Computed values

r²SCAN gives an O atom (bonded to 3 In and 1 Zn; 3.81 Å from the defect) at interstitial H (charge +1; as a hydroxyl; nearest metals Zn at 2.4 Å, In at 2.6 Å, In at 2.7 Å, Ga at 2.9 Å and In at 3.4 Å) in low-density non-crystalline InGaZnO4 (mass density 5.53 g/cm³) (remark: not checked against measurements; a learned potential made the glass; includes a lasting rearrangement of the glass; without the cell's charged background, about 0.2 eV higher per unit of positive charge; with the core hole its sign may differ) an O 1s binding energy shift in the initial-state approximation, relative to the O mean in the pristine film of 0.41 eV and an initial-state O 1s core-level binding energy shift relative to the same atom in the defect-free structure of 0.17 eV. r²SCAN predicts that an O atom (bonded to 2 In and 1 Ga; 2.76 Å from the defect) at an O vacancy holding one H (charge +1; as H on metal; the missing O was bonded to 2 In and 2 Ga; nearest metals Ga at 2.0 Å, In at 2.1 Å, Ga at 2.3 Å, In at 2.7 Å and Ga at 3.3 Å) in amorphous In-Ga-O with In:Ga = 3:1 (remark: not checked against measurements; a learned potential made the glass; without the cell's charged background, about 0.2 eV higher per unit of positive charge; with the core hole its sign may differ) has an O 1s binding energy shift in the initial-state approximation, relative to the O mean in the pristine film of -0.47 eV and an initial-state O 1s core-level binding energy shift relative to the same atom in the defect-free structure of 0.10 eV. r²SCAN gives an O atom (bonded to 3 In; 3.26 Å from the defect) at an O vacancy (charge 0; the missing O was bonded to 3 In; nearest metals In at 1.5 Å, In at 1.9 Å, In at 2.6 Å, In at 3.0 Å and In at 3.5 Å) in a-In–Ga–Zn–O with cation ratio In:Ga:Zn = 10:1:1 (remark: not checked against measurements; a learned potential made the glass; with the core hole its sign may differ) an O 1s binding energy shift in the initial-state approximation, relative to the O mean in the pristine film of -0.38 eV and an initial-state O 1s core-level binding energy shift relative to the same atom in the defect-free structure of -0.08 eV. r²SCAN gives an O atom (bonded to 3 In; to 4 In without the defect; 2.85 Å from the defect) at an O vacancy (charge +2; the missing O was bonded to 2 In and 2 Zn; nearest metals Zn at 1.8 Å, In at 2.3 Å, Zn at 2.9 Å, In at 2.9 Å and Zn at 3.2 Å) in a-In–Ga–Zn–O with cation ratio In:Ga:Zn = 2:1:2 (remark: not checked against measurements; a learned potential made the glass; without the cell's charged background, about 0.2 eV higher per unit of positive charge; with the core hole its sign may differ) an O 1s binding energy shift in the initial-state approximation, relative to the O mean in the pristine film of -0.14 eV and an initial-state O 1s core-level binding energy shift relative to the same atom in the defect-free structure of 0.15 eV.